Computed values

| compound | symmetry | system | theory | result |
|---|---|---|---|---|
| orthorhombic Tl2RbF3 | Pmc21 | - | r2SCAN+rVV10 shifted to the HSE06 gap | n_a(589 nm) 2.13; refractive index n along [010] at λ = 589 nm 2.04; RI at 589 nm (along c) 2.03 |
| La2Pt3Al4Ge | P-4m2 | - | r2SCAN meta-GGA | DOS at E_F with SOC 0.52 per eV per atom |
| hexagonal Zr4SiC2Sb | P-6m2 | Sb-121 Mossbauer data | r2SCAN meta-GGA | Sb isomer shift δ (vs. InSb) 0.21 mm/s; eQV_zz(Sb) 10.35 mm/s; principal component of the electric field gradient at the antimony site -23.6 ×10²¹ V/m²; η of the EFG at Sb 0.00 |
| orthorhombic AlPt14Pd | Amm2 | - | r2SCAN meta-GGA | principal component of the electric field gradient at the palladium site 2.80 ×10²¹ V/m²; η of the EFG at Pd 0.07; size of the Pd NMR quadrupolar coupling C_Q 44.7 MHz; highest Pd NQR frequency 13.4 MHz; principal component of the electric field gradient at the aluminum site -0.51 ×10²¹ V/m²; η of the EFG at Al 0.77 |